Crystal	Method	Remark	Result
Pm3̄m SrZrO₃(100) grown on P2₁/c TlAsS₂(001)	r2SCAN+rVV10	-	work of separation 0.84 J/m²; shortest distance across 2.67 Å; interface dipole -0.16 eV
I4̄2d AgGaSe₂(103) grown on I4̄2d AgGaS₂(103)	r2SCAN+rVV10	-	work of separation 1.37 J/m²; shortest distance across 2.29 Å; interface dipole -0.62 eV
C2/m CuAl(001) on Pa-3 PtAs2(100)	r2SCAN+rVV10	this method failed a lab check: work of separation	work of separation 2.05 J/m²
P63/mmc Ho(10-10) on Pm-3m LaAlO3(110)	r2SCAN+rVV10	this method failed a lab check: work of separation	work of separation 2.54 J/m²
Nb(110)–HfSi₂(111) interface	r2SCAN+rVV10	this method failed its lab check	work of separation 3.86 J/m²; work of adhesion (at most twice the metal's surface energy) 3.86 J/m²; contact angle 56 degrees
Pnma NiSi(001) grown on Pm3̄m SrTiO₃(100)	r2SCAN+rVV10	this method failed a lab check: work of separation	work of separation 1.66 J/m²
P4/mmm BaNb₇O₉(001) grown on Fm3̄m PbF₂(111)	r2SCAN+rVV10	this method failed a lab check: work of separation	work of separation 0.72 J/m²
P2₁/m MoTe₂(001) grown on F4̄3m InAs(110)	r2SCAN+rVV10	this method failed a lab check: work of separation	work of separation 0.25 J/m²
Pm3̄m CsPbBr₃(110) grown on Pmc2₁ AlInN₂(100) [wurtzite (11-20)]	r2SCAN+rVV10	-	work of separation 0.74 J/m²; shortest distance across 2.38 Å; interface dipole -0.01 eV
I-42d MgGeAs2(110) on F-43m AlAs(110)	r2SCAN+rVV10	-	work of separation 1.70 J/m²; shortest distance across 2.41 Å; interface dipole -0.20 eV
P3₁21 GeO₂(101̄0) grown on C2/c BiO₂(100)	r2SCAN+rVV10	-	work of separation 1.24 J/m²; shortest distance across 1.74 Å; interface dipole 1.55 eV
Fddd TiSi₂(001) grown on P6₃/mmc Ti₂AlC(0001)	r2SCAN+rVV10	-	work of separation 4.28 J/m²; shortest distance across 2.51 Å; contact potential -1.04 eV